Computed values

Within HSE06, interstitial H in the near-interface region of the Al2O3/Al0.25Ga0.75N(0001) system (4.6 Å into the Al0.25Ga0.75N from interface 1, the Ga face, (0001), of Al0.25Ga0.75N against Al2O3, bonded to 1 N at charge +1, bonded to 1 Al + 2 Ga at charge -1) (remark: one site in one model; a metastable level; the H stays a proton, with its electrons on the stack's own atoms; its depth differs with its charge; this method missed its lab check; includes rebonding) is found to have an optical (vertical) defect level for charge -1 → 0, referenced to the valence band edge of Al0.25Ga0.75N of 1.01 eV, a lattice relaxation energy following the vertical -1 → 0 transition of 1.09 eV and a ΔQ (0/-1) of 5.6 amu^½ Å. Within HSE06, a vacant N site near the interface of Si3N4 on both polar faces of Al0.25Ga0.75N (Al0.25Ga0.75N side of interface 2, the N-face (000-1) of Al0.25Ga0.75N facing Si3N4, 3.3 Å in, 1 Al and 3 Ga neighbours) (remark: one site in one model; a metastable level; this method missed its lab check; includes rebonding) is found to have an optical (vertical) defect level for charge 0 → -1, referenced to the valence band edge of Al0.25Ga0.75N of 4.17 eV, a lattice relaxation energy following the vertical 0 → -1 transition of 1.61 eV, an optical (vertical) defect level for charge -1 → 0, referenced to the valence band edge of Al0.25Ga0.75N of 1.42 eV, a lattice relaxation energy following the vertical -1 → 0 transition of 1.13 eV and a ΔQ (0/-1) of 8.9 amu^½ Å.